Computed values

hydroxylated β-Ga2O3(010), with 5.8 terminal OH and 5.8 bridging OH per nm², C atom (in C11H25HfN3; bonded to H, 2 C and Hf; one of 5 alike) of reacted HfCp(NMe2)3 (turned into C11H25HfN3 (with H2 from the slab, on O)), coverage 0.73 per nm²; r2SCAN+rVV10 (remark: other products may be lower); carbon–hydrogen bond length: 1.08 angstrom; shortest C–C bond length: 1.41 angstrom; largest bond length d(C–C): 1.42 angstrom; carbon–hafnium bond length: 2.48 angstrom; vertical offset Δz from the highest non-H atom of the pre-adsorption surface: 2.4 angstrom
bare Ge(100), with buckled dimers (p(2×2)), C atom (in C2H5; bonded to 2 H and C, and to Ge of the surface) of reacted GaEt3 (split into C4H10Ga (on Ge) and C2H5 (on Ge)), coverage 0.78 per nm²; r2SCAN+rVV10 (remark: other products may be lower); carbon–hydrogen bond length: 1.09 angstrom; interatomic distance between bonded C atoms: 1.52 angstrom; length of the C-Ge bond to the substrate: 1.98 angstrom; vertical offset Δz from the highest non-H atom of the pre-adsorption surface: 1.4 angstrom
bare (0001)-oriented slab of hexagonal La2O3, C atom (bonded to H and 2 O, and to O of the surface) of intact adsorbed HCOOH, coverage 0.83 per nm²; r2SCAN+rVV10 (remark: at best metastable, as a reacted form is lower; a bond of the surface opens); carbon–hydrogen bond length: 1.10 angstrom; shortest C-O bond distance: 1.34 angstrom; largest bond length d(C–O): 1.58 angstrom; length of the C-O bond to the substrate: 1.34 angstrom; vertical offset Δz from the highest non-H atom of the pre-adsorption surface: 1.5 angstrom
Pt(111), with a quarter layer of O in fcc hollows (2×2), C atom (in C10H9Ru; bonded to H, 2 C and Ru; one of 9 alike) of the adsorbed product of the step RuCp2 → C10H9Ru* + H* (RuCp2 dissociates at a C-H bond of a ring), coverage 0.94 per nm²; r2SCAN+rVV10 (remark: the program warned about the relaxation's electronic state; the product may have lower forms); carbon–hydrogen bond length: 1.08 angstrom; shortest C–C bond length: 1.41 angstrom; largest bond length d(C–C): 1.43 angstrom; carbon–ruthenium bond length: 2.22 angstrom; vertical offset Δz from the highest non-H atom of the pre-adsorption surface: 3.1 angstrom